{"compound": "La2LuScO6", "space_group": "P-6m2", "system": "F substituting for O (next to 3 Lu), 1 in 24", "method": "r²SCAN", "net spin moment of the cell [μB]": 1, "largest spin moment on one atom [μB]": 0.051}